DFT results

KBa2O6I in R-3, No. 148 was studied in revTPSS, where its electron band mass equals 0.55 m0.
Within SOGGA11, PbHg2S2Se in Cmc21 is found to have an electron band mass of 1.87 m0.
AgC4N3 in Ima2, No. 46 (under 2 GPa pressure) was studied in MS1 (remark: doubtful), where its electron band mass equals 3.35 m0.
AuAlO2 in Pna21, No. 33 (in the AgAlO2 lattice) was studied in DFT-r2SCAN, where its electron band mass equals 0.73 m0.